Hf3N4Ti (Pm-3m), uniaxially strained by -1.2% along [111] by PBEsol → mean atomic volume 10.9 Å³ per atom